First-principles data

We ran LAK on r²SCAN geometries on an O atom (bonded to 2 Ga and 1 Zn; 3.44 Å from the defect) at an O vacancy (charge +2; the missing O was bonded to 2 Ga and 1 Zn; nearest metals Ga at 2.3 Å, Zn at 2.6 Å, Ga at 3.0 Å, Ga at 3.4 Å and Zn at 3.4 Å) in amorphous InGaZnO4 (remark: such values missed their lab check; a learned potential made the glass) and found that its ¹⁷O quadrupole coupling C_Q (eQV_zz/h) is 5.60 MHz.

When one Xe atom in methylated silica glass (SiCOH) with three Si atoms for every two methyl groups (simulation cell Si27C18O45H54) is calculated with transition-state theory on rev-vdW-DF2 on r²SCAN+rVV10 geometries (remark: not checked against measurements; the glass is a bond-switching model; uncertain by an order of magnitude or more; a real film may be far more permeable; in some cells the top is approximate, as no saddle converged, or one of the path's saddles is unconfirmed, so the barrier may be too low, or a lower path may be missing), the log10 of the permeation coefficient in mol/(m·s·Pa) (low-pressure limit, 25 °C, median of 5 cells) is -23.1, the log10 of the permeation coefficient in mol/(m·s·Pa) (low-pressure limit, 200 °C, median of 5 cells) is -19.7 and the log10 of the permeation coefficient in mol/(m·s·Pa) (low-pressure limit, 400 °C, median of 5 cells) is -18.0.

When SiHCl3(ads) → SiCl3(ads) + H(ads) on Si-terminated NbSi2(10-12) is calculated with r²SCAN+rVV10//rev-vdW-DF2 (remark: not checked against measurements), the surface reaction energy ΔE, each adsorbate in its own cell is -0.90 eV.

When the reaction SiFI2* → SiFI* + I* on Si-terminated tetragonal WSi2(112) is calculated with harmonic transition-state theory on RPBE//rev-vdW-DF2 (remark: the surface itself rearranges), the lg(k_fwd/s⁻¹) at 200 °C is 12.2, the lg(k_fwd/s⁻¹) at 300 °C is 12.2, the lg(k_fwd/s⁻¹) at 400 °C is 12.2 and the log10 of the site-normalized backward rate constant in s⁻¹ at unit coverages, 300 °C is 8.1.

We ran r2SCAN on Mn on Si's site in 4H-SiC (space group P63mc) (on the hexagonal site of Si, net spin 4 μB at charge -1 and 5 μB at charge -2) (remark: such barriers missed their lab check, and real ones can be far lower) and found that its classical e⁻ capture barrier (CCD curve crossing, q_initial = -1) is 0.07 eV, its activation barrier for capture of an electron at charge -1, Marcus model is 0.08 eV and its Marcus barrier for hole capture in charge state -2 is 2.09 eV.

We ran r²SCAN+rVV10 on polar orthorhombic Hf0.5Zr0.5O2 with Ti substituting for 6.25% of the cations (clamped to the polar phase's (111) plane at -3% biaxial strain, in its own lowest orientation, one quasi-random Hf15Zr15Ti2O64 cell) (remark: not checked against measurements) and found that its energy above the polar Pca2_1 film is -0.9 meV per formula unit.

We ran transition-state theory on rev-vdW-DF2//r²SCAN+rVV10 on isopropoxodimethylaluminium adsorbed on a full inhibitor layer of (dimethylamino)trimethylsilane (bound by SiMe3(NMe2) + H* → SiC3H9* + C2H7N; 2.8 per nm²), less one molecule per cell, on amorphous SiO2 surface with an OH density of 4.1 nm⁻² (1.45 nm² cell, gas at 10 Pa) (remark: not checked against measurements; one patch of a glass that a learned potential made; the slab has a lower form; with estimated vibrations) and found that its log10 of the fractional coverage of physisorbed or chemisorbed intact molecules in equilibrium with the gas at 250 °C, not counting reactions is -7.2.

When an N atom (in C9H24HfN3; bonded to 2 C and Hf; one of 3 alike) of the adsorbed product of the step O-H* + Hf(NEtMe)4 → O-Hf(NEtMe)3* + HNEtMe on Ge(100)-(2×1) with every dimer capped by one OH and one H, the OH groups aligned on one side of the row (coverage 0.78 per nm²) is calculated with HSE06 ΔSCF on r²SCAN+rVV10 geometries (remark: not checked against measurements; the product may have lower forms), the binding-energy offset of the N 1s photoemission line from that of N bonded to one Hf and 2 C in Hf(NMeEt)4 gas is -0.51 eV.

We ran HSE06 on Cr on Zr's site in Pb2ZrTiO6 (space group R3m) and found that its shortest Cr–O separation, defect charge -1 is 1.95 angstrom and its Cr off-site displacement, q = -1 is 0.19 angstrom.

When a vacuum-separated HfO2 (011) slab containing 8 cation layers and constructed from the monoclinic structure (space group P21/c) (in-plane lattice relaxed, with areas as cut, bare) is calculated with one-shot HSE06 on r²SCAN+rVV10 orbitals and geometries (remark: this method missed its lab check; the k-mesh can miss a band edge), the ionisation energy from the bulk band edge (mean of both faces) is 7.18 eV.

When interstitial Ar in CuAl2 (space group I4/mcm) (most stable site, Ar next to 8 Al and 4 Cu, host Al displaced off the lattice sites, Ar taken from Ar gas) is calculated with PBEsol on rescaled r²SCAN geometries (remark: not checked against measurements; the small cell strains the interstitial, raising its energy), the solution energy E_sol excluding zero-point energy is 5.92 eV and the solution energy E_sol with r²SCAN ZPE is 5.95 eV.

We ran r2SCAN on Mn on Zr's site in monoclinic ZrO2 (space group P21/c) and found that its number of unpaired spins in charge state +2 is 1, its number of unpaired spins in charge state +1 is 2, its number of unpaired spins in charge state 0 is 3, its number of unpaired spins in charge state -1 is 4, its number of unpaired spins in charge state -2 is 5 and its m_loc(Mn), q = +2, PAW-sphere projection is 2.35 μ_B.

When the etch step (*Ge)SiCl3 + Cl(g) → *Ge• + SiCl4(g) (Cl• breaking the last Si-Ge back bond, from the Si side; once the site has reacted with 2 Cl2; Ge in place of two of the site's Si neighbours) on Si(100)-(2×1) surface with every surface dimer terminated by one Cl per atom (1.18 nm² cell) is calculated with rev-vdW-DF2//r²SCAN+rVV10 (remark: r2SCAN+rVV10 missed its lab check on barriers; includes the strain of a crowded layer; semilocal DFT tends to lower or remove radicals' barriers; without the halogen atom's spin-orbit coupling), the transition-state energy relative to the separated reactants is -0.17 eV.

When a Br atom (bonded to Hf; accepting 2 H bonds from O; one of 4 alike) of intact adsorbed HfBr4 on hydroxylated α-Al2O3(0001) surface with 15.3 bridging OH groups per nm² (coverage 0.73 per nm²) is calculated with PBEsol ΔSCF on r²SCAN+rVV10 geometries (remark: its lab check passed, but had no case like this), the Br 3d5/2 core-level binding energy (CLBE, from the surface's pre-adsorption vacuum level, aligned to one measured peak) is 72.49 eV.

We ran r2SCAN on an O atom (neighbours Ga at 1.83 Å (which has 4 O), Ga at 1.86 Å (3 O), Zn at 1.86 Å (4 O); 3.09 Å from the defect) at an O vacancy (charge +1; the missing O was bonded to 2 Ga and 1 Zn; nearest metals Zn at 1.8 Å, Ga at 1.8 Å, Ga at 2.3 Å, Zn at 3.5 Å and In at 3.6 Å) in amorphous In-Ga-Zn oxide (In:Ga:Zn = 1:4:1) (remark: not checked against measurements; a learned potential made the glass; this form is never the stable one in HSE06) and found that its isotropic component of the ¹⁷O hyperfine tensor is -60.4 MHz, its principal ¹⁷O hyperfine coupling constant of smallest magnitude is -50.1 MHz, its principal ¹⁷O HFCC (middle in magnitude) is -50.3 MHz and its oxygen-17 principal hyperfine parameter A of largest magnitude is -80.9 MHz.

We ran PBE0-D3(BJ)//ωB97X-D3(BJ) on the reaction GaH(AsH3)(g) + e⁻ → Ga(AsH3)(g) + H⁻(g) (remark: not checked against measurements) and found that its thermochemical threshold at 0 K is 2.10 eV.